[PBEsol on HSE06 geometries] amorphous HfO2/amorphous InGa3Zn2O8 heterostructure, O vacancy with added H (charge +3; 4.2 Å into the amorphous InGa3Zn2O8 from the interface; nearest its centre are H at 0.0 Å, O at 1.0 Å and Ga at 2.4 Å) in a stack (remark: atoms' shifts narrowly missed their lab check; one small model of the interface; includes a wider rearrangement of the stack; atoms move off their sites; the passivant doesn't stay bonded at the defect): defect-induced initial-state Ga 2p core-level shift for one atom 2.5 Å from the defect center = 0.36 eV, defect-induced initial-state O 1s core-level shift for one atom 2.7 Å from the defect center = 0.28 eV, defect-induced initial-state In 3d core-level shift for one atom 2.8 Å from the defect center = 0.46 eV, defect-induced initial-state O 1s core-level shift for one atom 2.9 Å from the defect center = 0.04 eV, defect-induced initial-state Ga 2p core-level shift for one atom 3.1 Å from the defect center = 0.46 eV, defect-induced O 1s XPS binding energy shift in the initial-state approximation for the one atom of the lower-valued of 2 types located 3.1 Å from the center of the defect = 0.13 eV
[PBEsol on HSE06 geometries] Al2O3 layer on the (0001) surface of GaN, O vacancy with added 2 F (charge 0; 0.7 Å into the amorphous Al2O3 from the interface at the Ga face (0001) of GaN; nearest its centre are F at 0.9 Å, F at 1.4 Å and Ga at 1.8 Å) in a stack (remark: atoms' shifts narrowly missed their lab check; one small model of the interface; the glass has partly ordered): defect-induced initial-state Ga 2p core-level shift for one atom 1.8 Å from the defect center = 0.35 eV, defect-induced initial-state Al 2p core-level shift for one atom 2.1 Å from the defect center = 0.44 eV, defect-induced initial-state Al 2p core-level shift for one atom 2.4 Å from the defect center = 0.11 eV, defect-induced O 1s XPS binding energy shift in the initial-state approximation for the one atom of the lower-valued of 2 types located 2.6 Å from the center of the defect = -0.40 eV, defect-induced O 1s XPS binding energy shift in the initial-state approximation for the one atom of the higher-valued of 2 types located 2.6 Å from the center of the defect = 0.08 eV, defect-induced initial-state N 1s core-level shift for one atom 2.7 Å from the defect center = 0.09 eV